Calculated properties

When F segregated to the Σ75 (3 -4 0)/(2 -11 10) asymmetric grain boundary (52.2°) in fcc Cu (lowest arrangement found, 4.17 solute atoms per nm²) is calculated with r2SCAN (remark: not checked against measurements; the solute changed the boundary's structure), the mean segregation energy per solute atom from the most favorable site in bulk Cu, negative if bound is -1.50 eV.